Within DFT-PBEsol, the (100) Al$_2$InSbAs$_2$ surface (Imm2) (thickness t = 10.5 Å) is found to have a VBM depth below vacuum of 4.92 eV.